Q: What does rVV10 give for 2H-MoTe2 [#194] (+4.5% shear strain between [1-100] and [0001])?
A: The lowest zone-centre optic mode frequency (negative when imaginary) is 19.20 1/cm.

Task: estimate the PBEsol result for Zr4Hf4SiGe3 [I4mm].
Answer: lowest zone-centre optic mode frequency (negative when imaginary) 58.23 1/cm